DFT results

HSE06 on r2SCAN geometries predicts that a Ga atom (bonded to 4 O; 3.52 Å from the defect) at an O vacancy holding two H (charge +2; as one H on metal and a hydroxyl; the missing O was bonded to 2 In and 1 Zn; nearest metals In at 1.8 Å, Zn at 2.5 Å, Zn at 2.7 Å, In at 2.8 Å and Zn at 3.2 Å) in amorphous In-Ga-Zn-O (In:Ga:Zn = 2:1:2) (remark: such values missed their lab check; a learned potential made the glass; the structure isn't a minimum in HSE06; includes a lasting rearrangement of the glass) has a C_Q (e²qQ/h) of ⁷¹Ga of 15.3 MHz.
DFT-r2SCAN gives vacancy-mediated Ir diffusion in NiSi2 [Fm-3m, cubic] (begun from Ir on an Si site and an Si vacancy, lowest pair configuration with Ir relocated to an Ni site) (remark: not checked against measurements; may not be converged with the cell's size; the host rearranges differently round the pair and the lone vacancy) an Eb(solute–vacancy), with Eb > 0 for attraction of -0.08 eV.
rev-vdW-DF2 gives the reaction Rh(CH2CHCH2)3* → Rh(CH2CHCH2)2(CH2CHCH)* + H* on Rh(211) precovered with 7.9 O per nm² (1.78 nm² cell) (remark: this method missed its lab check on clean surfaces' barriers; it binds differently on the clean surface) a coverage-induced shift of the transition-state energy from its clean-surface value, both relative to the gas phase of 2.24 eV.
PBEsol ΔSCF on r2SCAN+rVV10 geometries gives an Al atom (in CH3AlCl; bonded to C and Cl, and to 2 Cl of the surface) of reacted AlMe2Cl (split into CH3AlCl2 (with Cl from the slab, on Cl) and CH3 (on Si)) on (101) facet of SiO2 in the α-cristobalite phase capped with 4.9 Cl per nm² (θ = 0.61 nm⁻²) (remark: its lab check passed, but had no case like this; its calibration, in a metal, may not carry over; other products may be lower) an Al 2p3/2 core ionization energy (relative to the vacuum level of the surface with no adsorbate, calibrated using one experimental peak) of 80.02 eV.
ωB97M-V/SMD//B3LYP-D4 predicts that H3PO4-mediated hydrolytic Ge–Ge scission of GeH2(OH)-GeH3, a cluster model for germanium, in water (explicit solvation by 3 extra waters, 1 molar etchant, direct channel, not via an adduct) (remark: this method missed its lab check) has a relative electronic energy of the pre-reactive complex (separated reactants set to zero) of -47.7 kJ/mol, an electronic energy of the first transition state relative to the separated reactants (Ge-O forms, Ge-Ge breaks and H transfer) of 102.8 kJ/mol, an electronic energy of the post-cleavage intermediate (new group on the central atom) minus the sum of the electronic energies of the isolated reactants of 85.2 kJ/mol, an Eel(TS2, H transfer) − Eel(separated reactants) of 86.0 kJ/mol and a ΔE_elec of the product complex vs. separated reactants of -35.0 kJ/mol.
r2SCAN with half a core hole gives an O atom (neighbours Ga at 1.89 Å (which has 5 O), In at 2.07 Å (5 O), In at 2.24 Å (5 O)) in amorphous In-Ga-Zn-O (In:Ga:Zn = 4:1:1) (pristine structure from quench run 5, 1 eV line broadening, absolute energy scale set by the measured peak of ZnO) (remark: such values missed their lab check; a learned potential made the glass) a position of the 5th of 5 absorption peaks at the O K edge of 544.3 eV.
DFT-r2SCAN gives an O atom (bonded to 1 In and 2 Ga; 2.94 Å from the defect) at an O vacancy holding one H (charge +1; as H on metal; the missing O was bonded to 2 In and 2 Ga; nearest metals Ga at 1.9 Å, In at 2.3 Å, Ga at 2.5 Å, In at 2.8 Å and Ga at 3.6 Å) in amorphous In-Ga-Zn-O (In:Ga:Zn = 2:3:1) (remark: such values missed their lab check; a learned potential made the glass) a ¹⁷O quadrupole coupling C_Q (eQV_zz/h) of 5.80 MHz and a quadrupolar asymmetry parameter ηQ of 0.17.
ωB97M-V//ωB97X-D3(BJ) predicts that the gas-phase dissociation TeH(NHtBu)⁺ → TeH + NHtBu⁺ (rearranged) (remark: not checked against measurements; the ion is at best metastable) has a dissociation energy (T = 0 K) of -0.71 eV.